DFT results

1. SrLaAgS3 (Pnma, No. 62): DFT-r2SCAN net spin moment 0.00 μB/atom
2. Sc7Pt2S2 (C2/m), (101) surface: DFT-r2SCAN workfunction 3.55 eV
3. Mg3Pd4Sb (R-3m, No. 166): r2SCAN+rVV10 modulus of rigidity 41 GPa, Young's modulus E 111 GPa
4. ScNbRu2 (Fm-3m, No. 225): DFT-r2SCAN formation enthalpy -0.59 eV per atom